Simulation summary

monoclinic AlScIn$_{2}$N$_{4}$ (space group Cm); PET-OMAD-S (machine-learned potential); E$_{form}$ -0.68 eV atom⁻¹
monoclinic AgCdInSe$_{3}$ (space group Cm); DFT-r2SCAN; E$_{form}$ -0.60 eV atom⁻¹
MnCoNiMg (space group F-43m); DFT-HSE06 (remark: doubtful); E$_{form}$ -0.13 eV atom⁻¹
trigonal SrMgS$_{2}$O$_{8}$ (space group P$\bar{3}$m1); DFT (LDA); E$_{form}$ -2.52 eV atom⁻¹
hexagonal TaTiC$_{2}$ (space group P$\bar{6}$m2); DFT-HSE06 (remark: doubtful: it includes the strain energy of another functional's geometry); E$_{form}$ -0.14 eV atom⁻¹
orthorhombic NbNi$_{2}$ (space group Cmcm); DFT-r2SCAN; E$_{form}$ -0.23 eV atom⁻¹
Ag8TeF6 (space group R-3); SevenNet-0 (machine-learned potential); E$_{form}$ -0.85 eV atom⁻¹
trigonal CdHfN$_{2}$ (space group P3m1); SevenNet-0 (machine-learned potential); E$_{form}$ -0.79 eV atom⁻¹
orthorhombic ScAgSn (space group Amm2); DFT-PBEsol; E$_{form}$ -0.49 eV atom⁻¹
tetragonal Ag$_{3}$PS$_{4}$ (space group I$\bar{4}$2m); DFT (LDA) (remark: doubtful: it includes the strain energy of another functional's geometry); E$_{form}$ -0.21 eV atom⁻¹
orthorhombic CaNiC$_{2}$ (space group Amm2); DFT-PBEsol; E$_{form}$ -0.20 eV atom⁻¹
monoclinic ZrTiSe$_{4}$ (space group C2/m); rVV10; E$_{form}$ -1.18 eV atom⁻¹